Simulation summary

- Mg3Pd4Al2 intermetallic in No. 164: r2SCAN ab-plane electron-phonon resistivity at room temperature 7.167 μΩ cm, c-axis ρe-ph at room temperature 11.87 μΩ cm, electron-phonon coupling strength λ 0.342, electron mean free path λ (300 K) 13.78 nm
- Y3AgZn3Si2 in P-62m: r2SCAN ab-plane electron-phonon resistivity at room temperature 56.94 μΩ cm, c-axis ρe-ph at room temperature 21.44 μΩ cm, electron-phonon coupling strength λ 0.182, electron mean free path λ (300 K) 10.47 nm
- scandium gallium oxide Sc3GaO in No. 194: PBEsol (remark: doubtful) ab-plane electron-phonon resistivity at room temperature 175.6 μΩ cm, c-axis ρe-ph at room temperature 72.93 μΩ cm, electron-phonon coupling strength λ 0.596, electron mean free path λ (300 K) 2.200 nm
- Co2AlGa2 intermetallic in No. 164: r2SCAN ab-plane electron-phonon resistivity at room temperature 17.28 μΩ cm, c-axis ρe-ph at room temperature 19.55 μΩ cm, electron-phonon coupling strength λ 0.348, electron mean free path λ (300 K) 5.222 nm
- Au3AgCu2 intermetallic in No. 123, fixed Pd3AgCu2 cell: PBEsol ab-plane electron-phonon resistivity at room temperature 1.949 μΩ cm, c-axis ρe-ph at room temperature 2.494 μΩ cm, electron-phonon coupling strength λ 0.149, electron mean free path λ (300 K) 40.47 nm
- ordered PdGe0.4Si0.6 in No. 123, fixed Ru5Ge2Si3 cell: PBEsol ab-plane electron-phonon resistivity at room temperature 10.82 μΩ cm, c-axis ρe-ph at room temperature 16.05 μΩ cm, electron-phonon coupling strength λ 0.452, electron mean free path λ (300 K) 8.367 nm
- CoNi2AgAl4 intermetallic in No. 123: r2SCAN ab-plane electron-phonon resistivity at room temperature 11.76 μΩ cm, c-axis ρe-ph at room temperature 13.01 μΩ cm, electron-phonon coupling strength λ 0.408, electron mean free path λ (300 K) 10.85 nm
- Ti6AgSn intermetallic in No. 187: PBEsol (remark: doubtful) ab-plane electron-phonon resistivity at room temperature 112.2 μΩ cm, c-axis ρe-ph at room temperature 180.4 μΩ cm, electron-phonon coupling strength λ 0.381, electron mean free path λ (300 K) 1.924 nm
- yttrium monotelluride in No. 129: PBEsol ab-plane electron-phonon resistivity at room temperature 23.94 μΩ cm, c-axis ρe-ph at room temperature 64.17 μΩ cm, electron-phonon coupling strength λ 0.447, electron mean free path λ (300 K) 6.198 nm
- Ru5PdSi4 in P4/mmm: r2SCAN ab-plane electron-phonon resistivity at room temperature 14.31 μΩ cm, c-axis ρe-ph at room temperature 82.54 μΩ cm, electron-phonon coupling strength λ 0.665, electron mean free path λ (300 K) 8.662 nm
- RuRh2 intermetallic in No. 164: r2SCAN ab-plane electron-phonon resistivity at room temperature 6.285 μΩ cm, c-axis ρe-ph at room temperature 8.857 μΩ cm, electron-phonon coupling strength λ 0.483, electron mean free path λ (300 K) 7.002 nm
- ZrNi4Ag intermetallic in No. 216, ε_biax = +2.4% in the (001) plane: PBEsol ab-plane electron-phonon resistivity at room temperature 14.88 μΩ cm, c-axis ρe-ph at room temperature 13.64 μΩ cm, electron-phonon coupling strength λ 0.144, electron mean free path λ (300 K) 9.034 nm
- BaMgZn2Ga2 in P-3m1: r2SCAN ab-plane electron-phonon resistivity at room temperature 24.42 μΩ cm, c-axis ρe-ph at room temperature 50.32 μΩ cm, electron-phonon coupling strength λ 0.596, electron mean free path λ (300 K) 5.936 nm
- MgNi intermetallic in No. 166: PBEsol ab-plane electron-phonon resistivity at room temperature 21.45 μΩ cm, c-axis ρe-ph at room temperature 12.77 μΩ cm, electron-phonon coupling strength λ 0.405, electron mean free path λ (300 K) 6.935 nm
- IrAl5 intermetallic in No. 140: PBEsol ab-plane electron-phonon resistivity at room temperature 41.55 μΩ cm, c-axis ρe-ph at room temperature 43.31 μΩ cm, electron-phonon coupling strength λ 0.337, electron mean free path λ (300 K) 6.941 nm
- CaZnAl intermetallic in No. 129: r2SCAN ab-plane electron-phonon resistivity at room temperature 16.26 μΩ cm, c-axis ρe-ph at room temperature 78.84 μΩ cm, electron-phonon coupling strength λ 0.433, electron mean free path λ (300 K) 7.114 nm